{"compound": "orthorhombic TiBi2S6", "space_group": "Fdd2, #43", "method": "LDA", "remark": "doubtful: it relaxed to a cell whose proportions differ from the given one's by over 8%", "electron effective mass m* [mₑ]": 0.28}
{"compound": "rhombohedral Li7TaO6", "space_group": "R3, #146", "system": "-1.5% uniaxial strain along [1-100]", "method": "PBE", "remark": "doubtful", "electron effective mass m* [mₑ]": 2.46}